Simulation summary

monoclinic ZrO2 (space group P21/c), Ru on Zr's site, charge -1, spin 1/2, about C1 symmetry, nucleus: Zr with 7 O at 2.05 to 2.29 Å, 3.33 Å from the atom with the most spin; HSE06 (remark: hardly checked against measurements for such a metal; the isotropic part lacks core polarization); anisotropic component (A∥ − A_iso)/2 of the ⁹¹Zr hyperfine tensor -0.70 MHz